| formula | symmetry | system | method | remark | result |
|---|---|---|---|---|---|
| O in-diffusion at the Ru/Si-terminated CsCl-type RuSi(110) surface | - | 9.6 oxygen adatoms per square nanometer (7 per cell), all left on the surface but the most weakly bound, which moves from its best buried site no deeper than 2.15 Å to its best site 2.15 to 4.3 Å deep | RPBE on rescaled rev-vdW-DF2 geometries | not checked against measurements; the layer reconstructs the surface, and other reconstructions may be lower; a whole plane shifted sideways, so it may depend on the slab's size; metastable, as a structure with another adatom moved lies lower; the saddle leads to a state with another adatom moved; not the effective barrier, as the route passes a lower minimum that would trap the atom | energy of the saddle point relative to the starting site, without zero-point energy 2.53 eV |
| aqueous-phase Hf–O bond scission in the cluster model Hf(OH)₃–OY(OH)₂(H₂O) of doped or mixed HfO₂, etchant H₂O₂ with its O–O bond unbroken | - | 3 additional explicit waters, etchant concentration 1 mol/L, via initial coordination of the entering group to the metal | LC-ωPBE-D3(BJ)/SMD//B3LYP-D4 | this method missed its lab check; the metal has fewer neighbors than in many solids, so may react far more easily than its film; the metal may hold too few waters; ωB97M-V's barriers on metals are below measured ones; forms with a further bridge, which can be much lower, were left out | free energy of activation ΔG_act (25 °C, max. rise from reactants or any prior minimum) 61.0 kJ mol⁻¹; log10 of the Eyring rate constant per bond (s⁻¹) at 25 °C and 1 M etchant 2.1 |
| C-doped Pca2₁ HfO₂ with C substituting on 1.56% of the anion sublattice and compensating O vacancies on 1.56% of O sites | - | Hf₃₂CO₆₂ periodic cell, no epitaxial constraint, relaxed lattice | GGA-PBEsol | not checked against measurements | VRH bulk modulus 222 GPa; GH 106 GPa |
| monoclinic ZrO2 | P21/c | Cu on Zr's site, net spin 0 μB at charge -1 and 1 μB at charge -2 | HISS | the spin is unsure; the host also self-traps holes; such barriers missed their lab check, and real ones can be far lower | hole capture barrier Eb (classical, CCD, initial charge state q = -2) 0.04 eV; Eb (Marcus), hole capture, q = -2 0.03 eV |
| adsorbate-free α-Al₂O₃(1-102) | - | ordered monolayer of the alcohol C4H10O (R-OH → RO* + H*, R = butyl, H* on a surface anion) | rev-vdW-DF2 | this kind of calculation missed its lab check; at one density or more, protons moved, so the layer isn't quite the equation's product | coverage Γ with the lowest energy per adsorbed molecule (2.74 or 4.11) 2.74 molecules/nm² |
| HfZrO4 | Pc | F on O's site next to Mg on Hf's site, polar orthorhombic phase, Hf and Zr in alternate (001) planes, charge 0, spin 1/2, on the O site with 1 Hf and 2 Zr at a mean 2.11 Å, about C1 symmetry, nucleus: O with 1 Mg at 2.10 Å, 1 Hf at 2.26 Å and 1 Zr at 2.27 Å, with the most spin | DD-PBE0 on HSE06 geometries | this charge is never the stable one | ¹⁷O isotropic hyperfine coupling constant -42.7 MHz; uniaxial hyperfine constant b of the oxygen-17 nucleus (A∥ = a + 2b) -123 MHz; ¹⁷O quadrupolar coupling constant CQ -14.1 MHz; integrated spin magnetization in the atom's Voronoi volume 0.825 electrons |
| fragmentation of adsorbed SiH₃N(CH₃)₂ into adsorbed SiH₂N(CH₃)₂ and one hydrogen adatom on the Si-terminated (111) face of C54 TiSi₂ precovered with iodine at an areal density of 5.9 atoms/nm² | - | A = 1.36 nm² | harmonic transition-state theory on RPBE//rev-vdW-DF2 | the layer has a lower arrangement that the search missed; the saddle has no imaginary mode on a rigid slab; the surface itself rearranges; any barrier to entering the layer is left out; may be too fast, as any rise to the separated fragments isn't counted | log₁₀ of the reaction probability per gas-surface collision at 300 °C, without blocking by the layer -27.2 |
| amorphous In-Zn oxide (In:Zn = 1:2) | - | O atom (bonded to 1 In and 3 Zn; 2.72 Å from the defect) at an O vacancy holding two H (charge 0; as two H on metals; the missing O was bonded to 1 In and 3 Zn; nearest metals Zn at 1.9 Å, Zn at 2.0 Å, In at 2.1 Å, Zn at 2.7 Å and Zn at 2.9 Å) | r²SCAN | not checked against measurements; a learned potential made the glass; with the core hole its sign may differ | O 1s binding energy shift in the initial-state approximation, relative to the O mean in the pristine film -0.38 eV; initial-state chemical shift of the O 1s XPS binding energy from the same atom's defect-free value -0.50 eV |